Computed values

GAM predicts that K2Na2MgZn3P4 (Fmm2) has a lowest q = 0 optical phonon frequency ν_opt (minus sign if imaginary) of 69.54 cm⁻¹. PET-MAD-S 1.6 (machine-learned potential) gives InBiPb2S5 (Cmc2_1) (remark: doubtful: it relaxed to a cell whose proportions differ from the given one's by over 8%) a volume per atom of 25.9 Å3/atom.